{"formula": "Cd2ZnS2Se", "sg": "P3m1", "case": "In substituting for Zn, 1 in 4", "xc": "DFT (PBE)", "remark": "doubtful", "net spin moment of the cell [μB]": 0.108, "largest spin moment on one atom [μB]": 0.029}
{"formula": "ZrTi2NbN4 (zirconium titanium niobium nitride)", "sg": "R3m", "xc": "DFT (PBE)", "remark": "doubtful: it includes the strain energy of another functional's geometry", "formation energy [eV/atom]": -1.56}
{"formula": "CoNiGeSi", "sg": "Pmc21", "case": "(010) face, t_film = 5.9 Å", "xc": "DFT (PBEsol)", "work function [eV]": 4.38}
{"formula": "ordered Sc0.5Ga0.5N", "sg": "P3m1", "xc": "DFT (PBEsol)", "formation energy [eV/atom]": -1.12}
{"formula": "ordered AlAs0.75P0.25", "sg": "P-43m", "xc": "HSE06@PBE", "theoretical band gap [eV]": 2.01}
{"formula": "MnHgTe2", "sg": "R3m", "case": "(11-20) surface, 4.5 Å film", "xc": "DFT (PBEsol)", "remark": "not the ground state", "mean distance to the nearest neighbour [Å]": 2.664, "distance between the film's outermost nuclei [Å]": 2.912, "shortest distance between two atoms [Å]": 2.633}
{"formula": "Ti5MoN6 (titanium molybdenum nitride)", "sg": "C2/m", "case": "(100) face, t_film = 13.4 Å", "xc": "DFT (r2SCAN)", "surface energy [J/m2]": 2.83}
{"formula": "GaAlSiO5", "sg": "Pc", "xc": "MACE-MPA-0 (machine-learned potential)", "volume [Å³/atom]": 11.6}
{"formula": "intermetallic MgZr", "sg": "R-3m", "case": "(11-20) face, t_film = 6.1 Å", "xc": "DFT (LDA)", "remark": "doubtful: it includes the strain energy of another functional's geometry", "surface energy [J/m2]": 1.50}
{"formula": "ordered Li2S0.5Se0.5", "sg": "R-3m", "xc": "DFT (PBE)", "lattice constant a [Å]": 4.155, "lattice constant c [Å]": 20.34, "density [g/cm³]": 2.273, "mean distance to the nearest neighbour [Å]": 2.509, "shortest distance between two atoms [Å]": 2.479}
{"formula": "face-centered cubic Co", "case": "(110) face, t_film = 8.7 Å", "xc": "DFT (PBEsol)", "remark": "doubtful: it includes the strain energy of another functional's geometry", "surface energy [J/m2]": 2.87, "experimental value": "Co (Fm-3m): mean surface energy 2.282 J/m² (high temperature, near melting point)"}
{"formula": "Mo2GeSi3", "sg": "Amm2", "case": "(010) surface, 4.6 Å film", "xc": "PET-OMAD-S (machine-learned potential)", "surface energy [J/m2]": 1.99}
{"formula": "Ta6CN2", "sg": "P312", "xc": "DFT (PBEsol)", "density of states within about 0.4 eV of the Fermi level [states/eV per atom]": 0.306, "shear modulus (Hill average) [GPa]": 160.7, "Young's modulus (Hill average) [GPa]": 408.8, "highest zone-centre vibration of the computed cell [cm⁻¹]": 699.5, "energy of mixing from Ta2N and Ta2C in the P-31m structure [meV/atom]": -28.10, "Poisson's ratio (Hill average)": 0.272}
{"formula": "AuBiAsCl", "sg": "R3m", "case": "freestanding sheet, 4-layer", "xc": "vdW-DF-C09", "remark": "doubtful", "work function [eV]": 5.13}
{"formula": "CsSrBr3", "sg": "Pnma", "case": "(100) surface, 4.2 Å film", "xc": "HSE06@PBE", "theoretical smallest direct gap [eV]": 4.875}
{"formula": "ZrSi2N4", "sg": "Fd-3m", "xc": "DFT (PBEsol)", "mean electronic relative permittivity": 7.586, "long-wavelength refractive index (mean over directions)": 2.754, "birefringence (extraordinary less ordinary index)": 0.000}
{"formula": "wurtzite CdTe", "sg": "P63mc", "case": "(10-10) surface, 7.9 Å film", "xc": "DFT (PBE)", "electron affinity [eV]": 3.72, "experimental value": "CdTe (F-43m): electron affinity 4.2 eV"}
{"formula": "LiCuAgTeS3I", "sg": "P1", "xc": "DFT (PBE)", "mean distance from Ag to its 4 nearest neighbours [Å]": 2.666}
{"formula": "ordered GaSe0.875S0.125", "sg": "Cm", "case": "freestanding sheet, 2-layer", "xc": "PBE+D3(BJ)", "remark": "doubtful", "electron affinity [eV]": 3.93}
{"formula": "HfSn2S2Se4", "sg": "Cm", "xc": "PBE+rVV10L", "remark": "doubtful", "hole mass (harmonic mean over directions) [m_e]": 0.320}
{"formula": "intermetallic MoAl5", "sg": "P6322", "xc": "DFT (PBEsol)", "theoretical band gap [eV]": 0.00}
{"formula": "AgAlCl4 (silver aluminum chloride)", "sg": "C2/m", "case": "freestanding sheet, 1-layer-thick film", "xc": "DFT (LDA)", "electron effective mass [m_e]": 0.42}
{"formula": "Sn3PbS2Se2", "case": "freestanding sheet", "xc": "rSCAN", "remark": "doubtful", "electron affinity [eV]": 3.25}
{"formula": "In2AlGaP2As2", "sg": "Fmm2", "xc": "PET-OMAD-S+D3(BJ) (machine-learned potential)", "bulk modulus [GPa]": 71}
{"formula": "FeSbO4", "sg": "I41md", "xc": "CHGNet 0.3.0 (machine-learned potential)", "bulk modulus [GPa]": 132}
{"formula": "GaAlS3 (gallium aluminum sulfide)", "sg": "P-1", "case": "neutral V_{Ga} center, 30-site supercell", "xc": "HSE06+D3(BJ)", "theoretical widest gap near the Fermi level [eV]": 1.249, "theoretical gap between filled and empty levels [eV]": 0.806, "net spin moment of the cell [μB]": 1, "largest spin moment on one atom [μB]": 0.400}
{"formula": "Tl3SbS3", "sg": "R3m", "case": "neutral S_{i} center, 28-atom simulation cell, with respect to the elemental phases", "xc": "PET-OMat-S (machine-learned potential)", "formation energy [eV]": 0.42}
{"formula": "Ge2N2O", "sg": "Cm", "xc": "HSE06@PBE", "theoretical widest gap near the Fermi level [eV]": 4.296, "theoretical gap between filled and empty levels [eV]": 4.296}
{"formula": "Ag3Cl2Br", "sg": "Immm", "xc": "DFT (PBE)", "lattice constant a [Å]": 4.020, "lattice constant b [Å]": 5.698, "lattice constant c [Å]": 12.04, "density [g/cm³]": 5.714, "mean distance to the nearest neighbour [Å]": 2.800, "shortest distance between two atoms [Å]": 2.776}
{"formula": "intermetallic NbSn2", "sg": "Fddd", "case": "(010) face, t_film = 7.4 Å", "xc": "r2SCAN+rVV10", "density of states within about 0.2 eV of the Fermi level [states/eV per atom]": 0.587}
{"formula": "intermetallic Al2Ni", "sg": "P-3m1", "case": "(11-20) face, t_film = 8.3 Å", "xc": "DFT (PBE)", "remark": "doubtful: the k-mesh, or the interpolation on it, may be too coarse", "density of states within about 0.2 eV of the Fermi level [states/eV per atom]": 0.545}
{"formula": "Ti2HfCN2", "sg": "I4/mmm", "xc": "DFT (PBE)", "formation energy [eV/atom]": -1.43}